| compound | space group | system | experiment | method | remark | surface energy σ [J m-2] |
|---|---|---|---|---|---|---|
| Mo1 N1 W1(110) surface | I4₁md | 6.0 Å film | - | WC | doubtful: it includes the strain energy of another functional's geometry | 3.01 |
| HfMoN2 | P-6m2 | (11-20) surface, 3.6 Å film | - | AM05 | doubtful: it includes the strain energy of another functional's geometry | 1.70 |
| Co1 Cu4(100) surface | C2/m | 7.3 Å film | - | SevenNet-0 (machine-learned potential) | - | 1.51 |
| Fe1 Ni1(112̄0) surface | R3̄m | 4.9 Å film | - | EAM (force field) | - | 1.85 |
| Hf1 Mo1 Si1(001) surface | Pnma | 8.1 Å film | - | PET-OMAD-S (machine-learned potential) | - | 2.58 |
| AgIn | P3m1 | (11-20) surface, 9.8 Å film | - | PET-MAD-S 1.6 (machine-learned potential) | - | 0.48 |
| IrTe2 | P-3m1 | (10-10) surface, 13.6 Å film | - | GGA-PBE | - | 0.68 |
| alpha-quartz silicon dioxide(0001) surface | - | 10.9 Å film | SiO2 (quartz, P3121): mean surface energy = 0.78 J/m² (powder) | r²SCAN | doubtful: it includes the strain energy of another functional's geometry | 2.58 |
| wurtzite aluminium arsenide(101̄0) surface | P6₃mc | 3.4 Å film | - | PET-OMat-S (machine-learned potential) | - | 0.53 |
| ordered AlP₀.₅Sb₀.₅(112̄0) surface | P3m1 | 4.1 Å film | - | GGA-PBE | doubtful: it includes the strain energy of another functional's geometry | 0.45 |
| Ba3Cd2Sb4 | C2/m | (010) surface, 9.9 Å film | - | GGA-PBEsol | doubtful: it includes the strain energy of another functional's geometry | 0.61 |
| C1 N1 Ti2(112̄0) surface | R3̄m | 6.0 Å film | - | r²SCAN | doubtful: it includes the strain energy of another functional's geometry | 3.45 |
| Co1 Ni1 Si4(112̄0) surface | R3̄m | 7.5 Å film | - | vdW-DF-C09 | doubtful: it includes the strain energy of another functional's geometry | 1.93 |
| anatase-type stannic oxide(001) surface | - | 15.6 Å film | - | SevenNet-0 (machine-learned potential) | - | 1.29 |
| C1 N1 Y1(010) surface | C2/m | 7.4 Å film | - | GGA-PBEsol | - | 1.26 |
| Ba2 Cl1 P1(112̄0) surface | R3̄m | 9.1 Å film | - | MACE-MPA-0 (machine-learned potential) | - | 0.57 |
| wurtzite zinc(II) sulfide(101̄0) surface | - | 13.3 Å film | - | GGA-PBE | - | 0.38 |
| C1 Nb1 V1(112̄0) surface | P3m1 | 7.5 Å film | - | GGA-PBEsol | - | 3.34 |
| C3 Ta2 V1(110) surface | I4/mmm | 6.6 Å film | - | LDA | doubtful: it includes the strain energy of another functional's geometry | 2.04 |
| rock-salt thorium monosulphide(110) surface | - | 6.0 Å film | - | LDA | - | 1.53 |
| Co3 Ir2(001) surface | Immm | 12.9 Å film | - | GGA-PBE | - | 2.70 |
| Ce1 Co1 Fe1 Ge2(100) surface | I4̄m2 | 8.0 Å film | - | MACE-MPA-0 (machine-learned potential) | - | 1.50 |
| Bi1 Ge2 Sb1 Te5(010) surface | Cm | 9.1 Å film | - | WC | doubtful: it includes the strain energy of another functional's geometry | 0.29 |
| Co1 Fe2 Ni1(100) surface | I4̄m2 | 3.5 Å film | - | PET-OMat-S (machine-learned potential) | - | 2.35 |
| C1 Si1 Ti2(100) surface | Imm2 | 4.4 Å film | - | GGA-PBEsol | - | 2.30 |
| HgZnSeTe | R3m | (11-20) surface, 4.4 Å film | - | CHGNet 0.3.0 (machine-learned potential) | - | 0.07 |
| ordered Mg₀.₂Hg₀.₈S(100) surface | I4̄m2 | 6.2 Å film | - | MACE-MPA-0 (machine-learned potential) | - | 0.26 |
| Ti | Fm-3m | (110) surface, 5.7 Å film | Ti (P63/mmc): mean surface energy = 1.7 J/m² | r²SCAN | - | 2.04 |
| SC16 gallium(III) arsenide(001) surface | Pa3̄ | 7.1 Å film | GaAs (F-43m): surface energy = 0.76 J/m² (single crystal, (110) face, double cantilever beam) | r²SCAN | - | 0.29 |
| Cs1 F6 Rb1 Sn1(112̄0) surface | P3m1 | 12.4 Å film | - | revPBE | doubtful: it includes the strain energy of another functional's geometry | 0.34 |
| Co1 Si1 Ti1(001) surface | Pnma | 6.9 Å film | - | r²SCAN | doubtful: it includes the strain energy of another functional's geometry | 2.88 |
| ordered InP₀.₅As₀.₅(110) surface | I4̄2d | 4.2 Å film | - | LDA | doubtful: it includes the strain energy of another functional's geometry | 0.62 |